C on O's site next to Sn on Hf's site in monoclinic HfO2 [P21/c] (on the O site with 3 Hf neighbours at a mean 2.08 Å, net spin 1 μB at charge +1 and 2 μB at charge 0) was studied in DFT-HSE06 (remark: one charge is never the lowest (negative U); the spin is unsure; one vibration describes it poorly; such values missed their lab check), where its Huang–Rhys factor in charge state +1, starting from the geometry of charge state 0 equals 29, its ħΩ (charge +1, +1/0 configuration coordinate) equals 86 meV and its ħΩ (charge 0, +1/0 configuration coordinate) equals 36 meV. GaMe3 adsorbed on bare rutile GeO2(110) (coverage 0.93 per nm², intact) was studied in RPBE-D3//r²SCAN+rVV10 (remark: not checked against measurements; depends on the slab's thickness; at best metastable, as a reacted form is lower in r2SCAN+rVV10), where its adsorption energy (negative if bound) equals -0.67 eV. Within r²SCAN-D4//ωB97X-D3(BJ), the reactant complex of the gas-phase abstraction Rh(Me-amd)(CO)2 + Br → Rh(CH3NC(CH3)NCH2)(CO)2 + HBr (doublet; Me-amd: N,N'-dimethylacetamidinate) (remark: not checked against measurements) is found to have an enthalpy change from the free reactants at 298 K of -151.4 kJ mol⁻¹. Cl on O's site in amorphous In-Ga-Zn oxide (In:Ga:Zn = 1:1:4) (mean over sites) was studied in HISS (remark: a learned potential made the glass; not checked against measurements; a lower hop is often missed; one hop doesn't show how mobile it is), where its lowest barrier to a single site-to-site hop of Cl, q = +1 equals 1.35 eV.